- anatase TiO2 (I41/amd), Cu on Ti's site, charge -1, spin 1, about D2d symmetry, nucleus: Ti with 6 O at 1.90 to 2.01 Å, 3.01 Å from the atom with the most spin, mean of 4 alike: r2SCAN on HSE06 geometries (remark: not checked against measurements) nuclear quadrupole coupling constant C$_{Q}$ of ⁴⁷Ti -6.88 MHz
- electron-attachment-induced cleavage of vapor-phase CF$_{3}$I into neutral CF$_{3}$ and the atomic iodine anion: PBE0-D3(BJ)//ωB97X-D3(BJ) (remark: not checked against measurements) thermodynamic threshold energy at 0 K -0.75 eV
- amorphous InGaZnO4 of low density (5.24 g/cm³), O atom (bonded to 1 In and 2 Ga; 3.07 Å from the defect) at an O vacancy (charge +2; the missing O was bonded to 2 In and 1 Ga; nearest metals In at 2.4 Å, Ga at 2.5 Å, In at 2.6 Å, Ga at 3.2 Å and In at 3.4 Å): DFT (r2SCAN) (remark: not checked against measurements; a learned potential made the glass; without the cell's charged background, about 0.2 eV higher per unit of positive charge; with the core hole its sign may differ) initial-state contribution to the O 1s binding energy shift from the average over O atoms in the defect-free film 1.16 eV, initial-state oxygen 1s core-electron binding energy minus that of the same atom without the defect 1.06 eV
- pristine Ir(111), surface Ir atom (bonded to 9 Ir, and to S of the adsorbate; 0.1 Å above the adsorbate-free surface's top heavy atom; one of 2 alike) beside intact adsorbed SO2, coverage 0.98 per nm²: RPBE ΔSCF on r2SCAN+rVV10 geometries Ir 4f7/2 binding energy (referenced to the Fermi level, calibrated to one measured line) 60.54 eV, XPS chemical shift of Ir 4f7/2 from the substrate component -0.27 eV
- the reaction SiH3Cl* → SiH3* + Cl* on Co/Si-terminated CoSi2(110): RPBE//rev-vdW-DF2 (remark: it probably has a faster way to split; the reactant is unbound in this method, so this means little) E$_{a}$ from the adsorbed reactant 0.65 eV
- a-SiO$_{2}$ slab with 4.1 surface OH per nm², reaction OH* + Hhfac → hfac* + H2O (Hhfac = hexafluoroacetylacetone (enol)), 1.45 nm² cell, gas at 10 Pa: transition-state theory on rev-vdW-DF2//r2SCAN+rVV10 (remark: not checked against measurements; one patch of a glass that a learned potential made; the slab has a lower form) Arrhenius-form activation energy for release of the gaseous product from the surface at 250 °C 0.20 eV, log10 of the first-order rate constant for desorption of the gaseous product in s⁻¹ at 250 °C 12.9
- the reaction CH2NCH* → CH2NC* + H* on Ni/Si-terminated NiSi(111): r2SCAN+rVV10//rev-vdW-DF2 (remark: not checked against measurements) energy change of the surface reaction, each species adsorbed on its own 0.02 eV
- interstitial H near the interface of SiO2 on the polar faces of GaN, 5.0 Å into the GaN from interface 1, the Ga face, (0001), of GaN against SiO2, bonded to 1 N at charge +1, bonded to 3 Ga at charge -1: hybrid DFT (HSE06) (remark: one site in one model) total spin magnetic moment (q = -1) 0.00 μB, nearest-neighbor distance of the H atom, to Ga, charge state -1 1.824 Å, IAO partial charge on H (charge state -1) -0.24 e
- dissociation of adsorbed CH$_{3}$CH$_{2}$OH into adsorbed CH$_{3}$CH$_{2}$O and H on Cl-precovered Rh(111) (6.0 Cl atoms per nm²), 1.01 nm² cell: harmonic transition-state theory on RPBE//rev-vdW-DF2 log10 of the forward rate constant in s⁻¹ at 200 °C 2.3, log10 of the forward rate constant in s⁻¹ at 300 °C 4.1, log10 of the forward rate constant in s⁻¹ at 400 °C 5.5, log10 of the backward rate constant in site⁻¹ s⁻¹ at 300 °C and unit coverages 10.0
- amorphous Al2O3 on amorphous InGaZn4O7, O atom (bonded to 1 Si at 1.65 Å and 2 Zn at 2.05 to 2.09 Å; bonded to the added Si; 1.5 Å into the amorphous InGaZn4O7 from the interface) at Si on Zn's site with added H (charge +3; 2.3 Å into the amorphous InGaZn4O7 from the interface) in a stack: HSE06 ΔSCF (remark: atoms' shifts narrowly missed their lab check; one small model of the interface; includes a wider rearrangement of the stack) O 1s core-level shift with respect to the mean binding energy in the interior of a-InGaZn$_{4}$O$_{7}$ without the defect 1.62 eV
- ordered Ge$_{0.25}$Si$_{0.75}$ (P$\bar{4}$m2, tetragonal), H$_{i}$, an ordered alloy: hybrid DFT (HSE06) shortest H–Si separation, defect charge +1 1.60 Å, shortest H–Si separation, defect charge -1 1.67 Å
- Si(100)-(2×1), with one H on each dimer atom, reaction RuCp2 → Ru(C5H5)* + C5H5* (with further changes of bonds, opening one of the surface's Si-Si bonds; RuCp2 = bis(cyclopentadienyl)ruthenium), 1.18 nm² cell: optB88-vdW//r2SCAN+rVV10 (remark: not checked against measurements; other bonds change too) energy of the adsorbed products relative to the separated reactants 1.18 eV
- titanium trialuminide (Al$_{3}$Ti) (I4/mmm, tetragonal), Ti on Al's site paired with one Al vacancy, D022 structure: r2SCAN + transition-state theory with r2SCAN vibrations (remark: this method missed its lab check on diffusion in compounds; its lowest form is Ti vacancy plus 2 × Ti on Al's site; uses lower magnetic states in which it wasn't relaxed) log10(D$_{defect}$,c / cm² s⁻¹) at 300 °C -19.1
- tungsten (W) (Im$\bar{3}$m, cubic), free-standing 0.62 nm diameter [100] nanowire, 6 atoms per repeat, 300 K, current along the wire: PBEsol + non-self-consistent spin-orbit coupling on rescaled r2SCAN geometries (remark: not checked against measurements; very sensitive to the Fermi level) ballistic conductance at E − E$_{F}$ = -0.2 eV 6.48 G₀, ballistic conductance at E − E$_{F}$ = -0.1 eV 6.46 G₀, ballistic conductance at E − E$_{F}$ = +0.1 eV 1.36 G₀, ballistic conductance at E − E$_{F}$ = +0.2 eV 2.84 G₀
- fluorosilicate glass (SiOF) with 7% F (modelled as Si36F8O68), reaction Si-F + H2 → Si-H + HF of one molecule with one Si-F bond, lowest found in a search over such bonds: rev-vdW-DF2 on r2SCAN+rVV10 geometries (remark: barely checked against measurements; the glass is a bond-switching model; probably about 0.2 eV too low, to judge by coupled cluster on molecules) saddle-point energy (isolated molecule + pristine glass taken as zero) 2.35 eV
- amorphous In-Ga mixed oxide with a molar In-to-Ga ratio of 2:1, O atom (bonded to 3 In and 1 Ga; 3.88 Å from the defect) at an O vacancy holding two H (charge 0; as two H on metals; the missing O was bonded to 4 In; nearest metals In at 2.1 Å, In at 2.2 Å, In at 2.6 Å, In at 2.6 Å and In at 3.5 Å): DFT (r2SCAN) (remark: such values missed their lab check; a learned potential made the glass) ¹⁷O C_Q -1.63 MHz, quadrupolar asymmetry 0.10
- amorphous In-Ga-Zn-O (In:Ga:Zn = 5:1:6), O atom (bonded to 1 In, 1 Ga and 1 Zn; 1.54 Å from the defect) at interstitial H (charge -1; as a hydroxyl; nearest metals Zn at 2.4 Å, Zn at 2.5 Å, Zn at 2.5 Å, Ga at 2.7 Å and In at 2.8 Å): DFT (r2SCAN) (remark: such values missed their lab check; a learned potential made the glass; it may ionize in a larger cell; metals trap two of the electrons, and in HSE06 such forms are almost never as stable as charge +1; includes a lasting rearrangement of the glass) ¹⁷O C_Q 3.05 MHz, quadrupolar asymmetry 0.30
- monoclinic HfO$_{2}$($\bar{1}$11) hydroxylated to 2.3 bridged and 2.3 terminal OH groups/nm², Ru atom (in C7H9Ru; bonded to 5 C, and to 3 O and Hf of the surface) of the adsorbed product of the step O-H* + Ru(EtCp)2 → O-Ru(EtCp)* + EtCpH, coverage 0.76 per nm²: r2SCAN ΔSCF on r2SCAN+rVV10 geometries (remark: not checked against measurements; the product may have lower forms; less sure for a transition metal in a compound) core-level Ru 3d5/2 binding-energy shift (relative to Ru bonded to 10 C in gaseous Ru(EtCp)2) 0.30 eV, initial-state part of the Ru 3d5/2 shift (relative to Ru bonded to 10 C in gaseous Ru(EtCp)2) 1.25 eV, final-state (screening) part of the Ru 3d5/2 shift (relative to Ru bonded to 10 C in gaseous Ru(EtCp)2) -0.95 eV
- OH-terminated a-WO$_{3}$ (4.1 OH/nm²) as a model for tungsten native oxide, reaction O-H* + Ru(tmm)(CO)3 → O-Ru(CO)3(tmm·H)* (Ru(tmm)(CO)3 = tricarbonyl(trimethylenemethane)ruthenium) at a full inhibitor layer of (dimethylamino)trimethylsilane (bound by SiMe3(NMe2) + H* → SiC3H9* + C2H7N; 2.7 per nm²), 1.46 nm² cell: optB88-vdW//r2SCAN+rVV10 (remark: not checked against measurements; a higher saddle may lie on the way; one patch of a glass that a learned potential made) E$_{TS}$ relative to the separated reactants 2.35 eV, transition-state energy relative to the adsorbed state 2.98 eV, change in transition-state energy due to the inhibitor (inhibited − uninhibited, most favorable site on each) 2.23 eV
- H_i in a-In-Zn-O (In:Zn = 2:1), 168-atom sample no. 8: HISS (remark: a learned potential made the glass; not checked against measurements; corrected for the glass's own relaxation) depth of the (+1/-1) level below the conduction band edge with each charge state at its most stable site and only the hydride counted at -1 -1.05 eV, (+1/-1) charge transition level below the conduction band minimum, between the most stable site of each charge state -0.81 eV
- α-aluminum oxide (R$\bar{3}$c, rhombohedral), Mn$_{Al}$, charge -1, 5 unpaired electrons, no free-carrier scattering, 1e20 defects/cm³: r2SCAN + T-matrix and Boltzmann transport (remark: this method missed its lab check on dopants that give free carriers; the defect's scattering is probably a little low; leaves out scattering by the defect's spin or reorientation) average defect scattering rate of 2 THz phonons from the force-constant difference alone 0.19 ns⁻¹, average defect scattering rate of 3 THz phonons from the force-constant difference alone 0.99 ns⁻¹, average defect scattering rate of 4 THz phonons from the force-constant difference alone 3.5 ns⁻¹, average defect scattering rate of 6 THz phonons from the force-constant difference alone 41 ns⁻¹, average defect scattering rate of 8 THz phonons from the force-constant difference alone 86 ns⁻¹, average defect scattering rate of 12 THz phonons from the force-constant difference alone 110 ns⁻¹
- gaseous ZnMe(CH2tBu), name: methyl(neopentyl)zinc: ωB97X-D3(BJ) E$_{ZPE}$ 5.031 eV
- clean (110) surface of tantalum in comparison with amorphous SiO$_{2}$ bearing 4.1 OH per square nanometer, initial uptake of HfCl4 with no inhibitor, precursor at 10 Pa: transition-state theory on optB88-vdW//r2SCAN+rVV10 (no better than guessing on published processes) (remark: r2SCAN+rVV10 missed its lab check on sticking probabilities; first steps on ideal surfaces, not a film's selectivity; one patch of a glass that a learned potential made; the slab has a lower form; this approach missed its lab check on selectivity; uptake on Ta(110) may be too high) log10(R_Ta(110)/R_SiO$_{2}$) for uptake at 150 °C 0.0, log10(R_Ta(110)/R_SiO$_{2}$) for uptake at 250 °C 0.0, log10(R_Ta(110)/R_SiO$_{2}$) for uptake at 350 °C 0.1
- the gas-phase dissociation SbEtCl2⁻ → SbEtCl⁻ + Cl: ωB97M-V//ωB97X-D3(BJ) (remark: not checked against measurements) ΔE of dissociation at 0 K 3.62 eV
- gas-phase dissociative ionization e⁻ + GeCl3(OEt) → GeCl3 + OEt⁺ (rearranged) + 2 e⁻: B2GP-PLYP-D3(BJ)//ωB97X-D3(BJ) (remark: not checked against measurements) thermodynamic threshold energy at 0 K 10.02 eV
- C-doped Si$_{3}$Ge (P-4m2, 2.08% of Si sites substituted, 7.5×10²⁰ cm⁻³), ordered alloy, periodic array of neutral dopants, site beside 4 Si, at the undoped r2SCAN lattice, site symmetry -42m, no spin-orbit coupling: HSE06 on r2SCAN geometries (remark: not checked against measurements; another form is close in energy, and other methods may prefer it) rms electron–impurity matrix element times supercell volume at momentum transfer 0.57 Å⁻¹, 0.21 eV from the band edge 50 eV Å³
- gas-phase reaction Si2Cl6 + HF → Si(SiCl3)FCl2 + HCl: ωB97M-V//PBE0-D3(BJ) 298 K reaction enthalpy -42.7 kJ mol⁻¹, reaction Gibbs energy, Δ$_{r}$G, at T = 298 K and p = 1 bar -48 kJ mol⁻¹, reaction Gibbs energy, Δ$_{r}$G, at T = 500 K and p = 1 bar -52 kJ mol⁻¹, reaction Gibbs energy, Δ$_{r}$G, at T = 700 K and p = 1 bar -56 kJ mol⁻¹
- SiBrI2 adsorbed on Si-terminated hexagonal MoSi2(10-11): rev-vdW-DF2 (remark: this method missed its lab check; the surface itself rearranges) formation energy relative to HBr(g), SiH$_{4}$(g), HI(g) and H$_{2}$(g) -3.40 eV
- cleavage of the Si–O bond by HCl in water for the Si(OH)F$_{2}$-OSiH$_{3}$ cluster model of SiO$_{2}$, 3 further explicit waters, etchant at 1 mol/L, its parts already together, associative path: LC-ωPBE-D3(BJ)/SMD//B3LYP-D4 (remark: this method missed its lab check; the change with temperature is unreliable) log₁₀(k$_{TST}$/s⁻¹) per bond (80 °C, [preassociated etchant] = 1 M) -1.0
- Ce-doped polar orthorhombic Hf$_{0.5}$Zr$_{0.5}$O$_{2}$ (Pca2₁) with Ce on 6.25% of cation sites, (001) film at -1% biaxial strain, one quasi-random Hf15Zr15Ce2O64 cell: r2SCAN+rVV10 effective coordination of O atoms 3.4, average bond length l$_{av}$ of O 2.137 Å
- zinc blende AlN with Ca on 33.3% of the cation sites and V on 16.7% of the cation sites, stress-free, one quasi-random Al24Ca16V8N48 cell: r2SCAN+rVV10 (remark: not checked against measurements) energy relative to the wurtzite-type (B4) structure 32.7 meV per formula unit
- clean (10$\bar{1}$0) surface of GaN, surface Ga atom (bonded to 4 N, and to Mo of the adsorbate; 1.2 Å below the adsorbate-free surface's top heavy atom) beside the adsorbed product of the step MoO2Cl2 → MoO2Cl* + Cl*, coverage 1.01 per nm²: PBEsol ΔSCF on r2SCAN+rVV10 geometries (remark: its lab check passed, but had no case like this; the product may have lower forms) XPS chemical shift of Ga 2p3/2 from the substrate component 0.49 eV